DFT results

formula; symmetry; functional; remark; result
RbBe₄As₃; #123; mBJ; -; hole effective mass (harmonic mean over directions) 0.337 mₑ
BaMnZnF₆; #149; PBEsol+U; doubtful; hole effective mass (harmonic mean over directions) 7.418 mₑ
ZrSn₂S₃Se₃; #146; rVV10; -; hole effective mass (harmonic mean over directions) 0.720 mₑ
Rb₂KAt₃; #164; DFT (PBEsol); -; "hole effective mass (harmonic mean over directions) 0.834 mₑ; isotropic shear modulus μ (Hill approximation) 4.81 GPa; Young's modulus (Voigt–Reuss–Hill average) 12.50 GPa; elastic modulus C11 16.55 GPa; elastic modulus C12 5.72 GPa"
TiSnPt2S7Te; Cm; DFT (PBEsol); doubtful: the gap is so narrow that the bands may be inverted; hole effective mass (harmonic mean over directions) 0.551 mₑ
ZrRuTe; #216; DFT-LDA; -; "hole effective mass (harmonic mean over directions) 0.685 mₑ; isotropic shear modulus μ (Hill approximation) 68.23 GPa; Young's modulus (Voigt–Reuss–Hill average) 179.8 GPa; elastic modulus C11 259.6 GPa; elastic modulus C12 116.9 GPa"
NaKSe; #166; DFT (PBEsol); -; hole effective mass (harmonic mean over directions) 2.112 mₑ
hafnium germanate (HfGeO₄); #141; DFT-LDA; -; "hole effective mass (harmonic mean over directions) 2.252 mₑ; isotropic shear modulus μ (Hill approximation) 93.34 GPa; Young's modulus (Voigt–Reuss–Hill average) 247.2 GPa; elastic modulus C11 409.5 GPa; elastic modulus C12 93.21 GPa"
BaSrZnTeO₆; #216; DFT (PBEsol); doubtful; hole effective mass (harmonic mean over directions) 1.111 mₑ
Ba₄Zr₃O₁₀; #139; mTASK; doubtful; hole effective mass (harmonic mean over directions) 1.577 mₑ
Zn₂GaPN₄; #82; r²SCAN+rVV10; -; hole effective mass (harmonic mean over directions) 0.996 mₑ
Pb4HgZnTe6; P3m1; PBEsol+D3; -; hole effective mass (harmonic mean over directions) 0.482 mₑ
bismuth antimonate (BiSbO₄); #88; r²SCAN+rVV10; -; hole effective mass (harmonic mean over directions) 1.430 mₑ
RbAlSi; P63/mmc; DFT (PBEsol); doubtful: the gap is so narrow that the bands may be inverted; hole effective mass (harmonic mean over directions) 0.226 mₑ
Sr2PtH4; I4/mmm; DFT (PBEsol); -; "hole effective mass (harmonic mean over directions) 0.530 mₑ; isotropic shear modulus μ (Hill approximation) 26.92 GPa; Young's modulus (Voigt–Reuss–Hill average) 68.01 GPa; elastic modulus C11 91.00 GPa; elastic modulus C12 25.80 GPa"
Cd₃Zn₂S₄Se; #160; BEEF-vdW; -; hole effective mass (harmonic mean over directions) 0.379 mₑ